DFT results

According to r2SCAN-D4//ωB97X-D3(BJ), the gas-phase dissociation Ta(OMe)4 → Ta(OMe)3 + OCH3 (remark: not checked against measurements) has a bond cleavage energy at 0 K of 3.95 eV.

According to PBE0-D3(BJ)//ωB97X-D3(BJ), the gas-phase dissociation SO(OH) → SO + OH (remark: not checked against measurements) has a bond cleavage energy at 0 K of 2.86 eV.

At the B2GP-PLYP-D3(BJ)//ωB97X-D3(BJ) level, the gas-phase dissociation Ni(CO)3(NCMe) → Ni(CO)2(NCMe) + CO (NCMe: acetonitrile) (remark: not checked against measurements) shows a bond cleavage energy at 0 K of 1.51 eV.

According to B2GP-PLYP-D3(BJ)//ωB97X-D3(BJ), the gas-phase dissociation Rh(C5Me5)(cod) → Rh(C5Me5) + cod (cod: 1,5-cyclooctadiene) (remark: not checked against measurements) has a bond cleavage energy at 0 K of 4.47 eV.

According to r2SCAN-D4//ωB97X-D3(BJ), the gas-phase dissociation MoF(NH2) → Mo(NH2) + F (remark: not checked against measurements; a structure keeps a stray imaginary mode) has a bond cleavage energy at 0 K of 5.60 eV.

According to PBE0-D3(BJ)//ωB97X-D3(BJ), the gas-phase dissociation Ta(OMe)2 → Ta(OMe) + OCH3 (remark: not checked against measurements; a ground state's spin is unsure) has a bond cleavage energy at 0 K of 5.26 eV.

According to B2GP-PLYP-D3(BJ)//ωB97X-D3(BJ), the gas-phase dissociation Cu(NH3) → Cu + NH3 (remark: not checked against measurements) has a bond cleavage energy at 0 K of 0.52 eV.

At the PBE0-D3(BJ)//ωB97X-D3(BJ) level, gas-phase SiHFI fragmenting into SiHF and atomic iodine (remark: not checked against measurements) shows a bond cleavage energy at 0 K of 2.15 eV.

According to r2SCAN-D4//ωB97X-D3(BJ), the gas-phase dissociation ZnCl2(PMe3) → ZnCl(PMe3) + Cl (remark: not checked against measurements) has a bond cleavage energy at 0 K of 4.64 eV.

At the B2GP-PLYP-D3(BJ)//ωB97X-D3(BJ) level, gas-phase RuBr(CO)2 fragmenting into Ru(CO)2 and atomic bromine (remark: not checked against measurements) shows a bond cleavage energy at 0 K of 3.24 eV.

According to r2SCAN-D4//ωB97X-D3(BJ), gas-phase AsFCl fragmenting into AsCl and atomic fluorine (remark: not checked against measurements) has a bond cleavage energy at 0 K of 4.40 eV.

At the B2GP-PLYP-D3(BJ)//ωB97X-D3(BJ) level, the gas-phase dissociation Mo(tBu)Cl5 → MoCl5 + tBu (remark: not checked against measurements; the neutral has a lower form) shows a bond cleavage energy at 0 K of 0.50 eV.